First-principles data

[r2SCAN on HSE06 geometries] orthorhombic HfO2 (Pca21), O interstitial, charge +1, spin 1/2, about C1 symmetry, nucleus: O with 3 Hf at 2.06 to 2.16 Å, 3.38 Å from the atom with the most spin (remark: this charge is never the stable one; the electron may be partly the host's own): quadrupole coupling eQVzz/h of ¹⁷O = 1.76 MHz, net spin on the atom (in its Voronoi cell) = 0.030 electrons